Q: What does r²SCAN+rVV10 give for Ti2GaN(0001)/Ga2Se3(010)?
A: The shortest distance across the interface is 2.46 Å and the interface dipole barrier is 0.40 eV.

Q: What does r²SCAN with HSE06 band edges give for 6H-SiC(0001) contacted by LaZn (remark: this method failed its lab check)?
A: The electron injection barrier is 0.94 eV and the hole injection barrier is 1.97 eV.

Task: estimate the DFT-HSE06 result for S_As at the TiN(001)/In0.5Ga0.5As(001) interface (1.44×10¹⁴ atoms/cm²) (remark: the reference site may not be converged; an idealized interface; the same calculation in r2SCAN failed its lab check on Si and Ge).
Answer: E(solute at interface) − E(solute in bulk In0.5Ga0.5As) -1.29 eV

Q: What does r²SCAN+rVV10 give for TiAlN2(001) [rock salt (100)]/PtSb(10-10)?
A: The work per unit area to separate the interface into two free surfaces is 1.37 J/m^2, the shortest distance across the interface is 2.72 Å and the work function difference (TiAlN2 minus PtSb) is -2.98 eV.

Q: What does r²SCAN+rVV10 with HSE06 band edges give for Au(001)/baddeleyite-structured HfO2(111)?
A: The electron injection barrier is 2.30 eV.
Measurements on Au on HfO2 find a Schottky barrier for electrons of 3.7 eV (film, internal photoemission).

Q: What does DFT-r2SCAN give for MoNb in contact with a-SiO2 (remark: a learned potential made the glass)?
A: The EWF is 3.928 eV and the vacuum work function of the electrode cleaved from the insulator is 3.897 eV.

Q: What does r²SCAN+rVV10 give for Ag(111)/BaWO4(001) (remark: this method failed a lab check: a work of adhesion's change between two substrates)?
A: The reversible work per unit area to separate the interface into two free surfaces is 0.49 J/m^2, the metal–substrate work of adhesion Wa (not exceeding 2σ_metal) is 0.49 J/m^2 and the contact angle θ is 127 deg.

Task: estimate the r²SCAN with HSE06 band edges result for ZnO(0001) contacted by PtSb (remark: this method failed its lab check).
Answer: electron injection barrier -0.32 eV and hole injection barrier 2.82 eV